First-principles data

Compound, Space group, Theory, Result
SbP, R3m, "Meep, on r2SCAN+D4", extinction ratio of the wire grid at 248 nm 22.3 dB; transmittance of the wire-grid polariser at a wavelength of 248 nm 48 %
MgInGaO4, R3m, r2SCANh, average volume per atom 11.5 Å3/atom